Computed values

According to r2SCAN0, α-cristobalite SiO2 (P41212) has a calculated band gap E<sub>g</sub> of 8.65 eV. Experimentally, SiO2 (quartz, P3121) has a band gap of 9.0 eV (approximate).